* Ba2 O6 Sn1 Ti1 [P4mm], +2% biaxial strain in the (001) plane: GGA-PBE calculated smallest valence-to-conduction band gap at the same k-point 2.455 eV